According to a mean-field microkinetic model on RPBE//rev-vdW-DF2 (worse than guessing on published processes), thermal ALD of Al3Sc on Al/Sc-terminated Al3Sc(111) from Sc(acac)3, then Al(N(CH3)2)3, then H2 (doses: 10 Pa for 2 s then 100 Pa for 10 s then 100 Pa for 10 s, with 5 s purges, acac: acetylacetonate) (remark: this model missed its lab check; the model has no sink for the precursor's carbon, so any that stays limits growth; saturation is unsure, as dense layers rebuild the surface; no growth of Al3Sc; that may be false, as this functional puts deposition too far uphill; not yet steady) has a net Al growth per cycle (300 °C) of 0.00 atoms/nm², a net Sc growth per cycle (300 °C) of 0.00 atoms/nm², a net Al growth per cycle (400 °C) of 0.00 atoms/nm² and a net Sc growth per cycle (400 °C) of 0.00 atoms/nm².
According to a mean-field microkinetic model on r²SCAN+rVV10//rev-vdW-DF2 (worse than guessing on published processes), thermal ALD of RuAl on Al-terminated RuAl(100) from RuCl4, then Al(C2H5)3 (doses: 10 Pa for 2 s then 100 Pa for 10 s, with 5 s purges) (remark: this model missed its lab check; growth from the precursor alone may be false; the precursor may be bound too weakly, as this method favours another spin; no growth of RuAl, with solid C favoured; that may be false, as this functional puts deposition too far uphill) has a net Al growth per cycle (100 °C) of 0.00 atoms/nm² and a net Ru growth per cycle (100 °C) of 0.00 atoms/nm².